First-principles data

SnGe3 (I-42d), (110) surface, 10.4 Å film, hydrogen-capped
functional: HSE06 hybrid DFT
theoretical Eg^dir: 1.481 eV

Cr2Rh5, (001) film, about 10 Å thick ({11-23} on the underlying hexagonal axes), with Ni for the outermost Rh
functional: r2SCAN meta-GGA
remark: doubtful
density of electronic states g(E) within roughly 0.2 eV on either side of the Fermi level: 1.049 states/eV per atom
spin polarization near the Fermi level: 38.17 %
max. atomic spin moment ms: 3.591 μ_B

Ta3Au (P4/mmm)
functional: r2SCAN meta-GGA
density of electronic states g(E) within roughly 0.4 eV on either side of the Fermi level: 0.850 states/eV per atom

Al, (001) slab, around 12 Å in thickness
functional: DFT-LDA
density of electronic states g(E) within roughly 0.2 eV on either side of the Fermi level: 0.440 states/eV per atom

Sr2Pt3NiAl4 (P-4m2), neutral V_Al defect (site 2 of 3), 30-atom supercell, elemental reference states
functional: DFT (PBEsol)
ΔEf: 2.2 eV

ordered Mg0.5Hg0.25Zn0.25S (I-42m)
functional: DFT (PBEsol)
theoretical largest Eg near the Fermi energy: 1.694 eV
theoretical highest occupied to lowest unoccupied eigenvalue gap: 1.694 eV

Fr2NiCl6 (Fm-3m)
functional: HSE06 hybrid DFT
theoretical energy gap: 2.1 eV

TaNb2VN4 (P3m1)
functional: PBEsol+DMFT
largest paramagnetic-state d-shell local moment at long times: 0.071 μ_B
maximum short-time (τ = 0) d-shell moment: 1.688 μ_B